1. free-standing α-Al2O3(11-20) slab (corundum, R-3c) with 2 cation layers, 4.8 x 4.8 x 13.0 Å reference cell for hkl, uncovered surfaces: r2SCAN+rVV10 (remark: not checked against measurements; it may have no barrier to the lower form; only metastable) surface stress component parallel to the 5.12 Å lattice vector (positive = tensile) 0.08 N/m, τ_⊥ (surface stress normal to the 5.12 Å cell edge, tension positive) 3.00 N/m, magnitude of the shear component of the surface stress along the 5.12 Å axis 1.52 N/m